First-principles data

As4 Ca3 In2 [C2/m, no. 12] / optB88-vdW (remark: doubtful: it includes the strain energy of another functional's geometry) / formation energy: -0.83 eV/atom
Au5 In1 [C2/m, no. 12] / r²SCAN / formation energy: -0.09 eV/atom